Simulation summary

Compound & Space group & Functional & Result \\
\hline
Fe$_{12}$P$_7$Sm$_2$ & P-6, no. 174 & DFT-r2SCAN & Bader partial charge averaged over Sm sites 1.49 e; Bader partial charge averaged over Fe sites 0.38 e; Bader partial charge averaged over P sites -1.08 e \\
IrNiO$_6$Pt & P-31c, no. 163 & DFT-HSE06 & largest absolute integrated magnetization in any Ni atomic sphere 1.68 μB; largest absolute integrated magnetization in any Ir atomic sphere 1.08 μB; largest absolute integrated magnetization in any O atomic sphere 0.17 μB \\
Ba$_3$Ga$_2$Zn$_2$ & C2/m, no. 12 & DFT-r2SCAN & V/N 32.4 Å³/atom \\
WCoRu & Ima2 & DFT-r2SCAN & DOS(E$_F$) 0.81 per eV per atom \\
InSb2Te & C2/m & r²SCAN+rVV10 & imaginary part of the interband dielectric function at 3 eV 11; imaginary part of the interband dielectric function at 5 eV 3.7 \\
Cr$_2$FeKO$_8$ & P-3, no. 147 & DFT-HSE06 & computed bandgap 3.27 eV \\
Bi$_2$O$_8$PmPu & C2/m, no. 12 & DFT-r2SCAN & hole mass m$_h$ at 18 degrees from [10−1] 0.92 m₀; hole mass m$_h$ at 14 degrees from [101] 1.6 m₀; effective hole mass parallel to b 4.7 m₀ \\
Be$_2$F$_8$RbY & C2/m, no. 12 & r²SCAN with spin–orbit coupling & valence-band spin splitting Δ$_v$ 0.00 meV; valence-band linear Rashba/Dresselhaus spin-splitting coefficient 0.00 eV Å; CB spin splitting 0.00 meV; conduction-band spin-splitting constant α 0.00 eV Å \\